Compound, Space group, Theory, Result
Ir₂Mg₅Sr, Immm, DFT-r2SCAN, average Bader charge of Sr 1.37 e; average Bader charge of Mg 1.33 e; average Bader charge of Ir -4.02 e
C₁₂H₁₀CuN₂O₆, Cc, r2SCAN+rVV10, elastic tensor component C44 7.6 GPa; elastic tensor component C55 9.9 GPa; elastic tensor component C66 10.7 GPa; elastic tensor component C15 -2.4 GPa; elastic tensor component C25 0.7 GPa; elastic tensor component C35 -15.2 GPa
NiCoCr₂Ta₂, Amm2, DFT-r2SCAN, minimum Cr–Cr interatomic distance 2.32 Å; minimum Co–Co interatomic distance 2.33 Å; NN Cr–Co separation 2.36 Å; NN Cr–Ni separation 2.41 Å; NN Ta–Co separation 2.76 Å; NN Ta–Ni separation 2.78 Å
MgY₃, Immm, DFT-r2SCAN, avg. Bader vol. (Y) 27.3 Å3; avg. Bader vol. (Mg) 35.1 Å3